Simulation summary

Formula; Space group; System; Functional; Remark; Result
4H-SiC; P63mc, No. 186; Zn dopant on a Si site (Zn_Si), 4H polytype, hexagonal (h) Si site, charge -1, 1 unpaired electron, no free-carrier scattering, 1e20 defects/cm³; r2SCAN + T-matrix and Boltzmann transport; "this method missed its lab check on dopants that give free carriers; the defect's scattering is probably a little low; leaves out scattering by the defect's spin or reorientation; rough, as its electronic state depends on the k-points"; "average inverse relaxation time for phonon-defect scattering at 2 THz (force-constant change ΔK only) 0.27 ns⁻¹; average inverse relaxation time for phonon-defect scattering at 3 THz (force-constant change ΔK only) 1.4 ns⁻¹; average inverse relaxation time for phonon-defect scattering at 4 THz (force-constant change ΔK only) 4.6 ns⁻¹; average inverse relaxation time for phonon-defect scattering at 6 THz (force-constant change ΔK only) 36 ns⁻¹; average inverse relaxation time for phonon-defect scattering at 8 THz (force-constant change ΔK only) 150 ns⁻¹; average inverse relaxation time for phonon-defect scattering at 12 THz (force-constant change ΔK only) 98 ns⁻¹"
c-In2O3; -; Fe dopant on an In site (Fe_In), S6-symmetric In site, charge +1, 4 unpaired electrons, no free-carrier scattering, 1e20 defects/cm³; PBEsol (partly with r2SCAN force constants) + T-matrix and Boltzmann transport; "the same calculation in r2SCAN missed its lab check on dopants that give free carriers; the defect's scattering is probably a little low; leaves out scattering by the defect's spin or reorientation; the change in the bonds probably reaches beyond the atoms calculated"; "average inverse relaxation time for phonon-defect scattering at 0.5 THz (force-constant change ΔK only) 0.041 ns⁻¹; average inverse relaxation time for phonon-defect scattering at 1 THz (force-constant change ΔK only) 0.59 ns⁻¹; average inverse relaxation time for phonon-defect scattering at 1.5 THz (force-constant change ΔK only) 2.8 ns⁻¹; average inverse relaxation time for phonon-defect scattering at 2 THz (force-constant change ΔK only) 11 ns⁻¹; average inverse relaxation time for phonon-defect scattering at 3 THz (force-constant change ΔK only) 64 ns⁻¹; average inverse relaxation time for phonon-defect scattering at 4 THz (force-constant change ΔK only) 65 ns⁻¹"
B4 ZnO; -; Ba dopant on a Zn site (Ba_Zn), neutral, 1e20 defects/cm³; r2SCAN + T-matrix and Boltzmann transport; "this method missed its lab check; the longest shear waves are probably too slow"; "average inverse relaxation time for phonon-defect scattering at 0.5 THz (force-constant change ΔK only) 0.11 ns⁻¹; average inverse relaxation time for phonon-defect scattering at 1 THz (force-constant change ΔK only) 2.4 ns⁻¹"
ZnInGaO4; R3m, No. 160; Sn dopant on a Zn site (Sn_Zn), ordered model, charge +2, no free-carrier scattering, 1e20 defects/cm³; PBEsol (partly with r2SCAN force constants) + T-matrix and Boltzmann transport; "the same calculation in r2SCAN missed its lab check on dopants that give free carriers; the defect's scattering is probably a little low; the real, disordered material conducts heat much less well"; "average inverse relaxation time for phonon-defect scattering at 0.5 THz (force-constant change ΔK only) 0.0082 ns⁻¹; average inverse relaxation time for phonon-defect scattering at 1 THz (force-constant change ΔK only) 0.16 ns⁻¹; average inverse relaxation time for phonon-defect scattering at 1.5 THz (force-constant change ΔK only) 1.2 ns⁻¹"